Ge2 Se1 Te1 in R3m (temperature: 600, bands: hse06, carriers: holes, doping: 19) was studied in phonons at Γ and the response to a field (r²SCAN+rVV10), where its static permittivity, as AMSET was given it equals 28.2 and its polar phonon's effective energy equals 22 meV.

Within DFT-PBEsol, Au3 Cu2 Sr1 in P6/mmm is found to have a density of 12.01 g/cm³ and a states at Fermi level of 0.47 per eV per atom.